At the PBE+D3 level, InGaSSe (R3m) shows a theoretical band gap of 0.64 eV.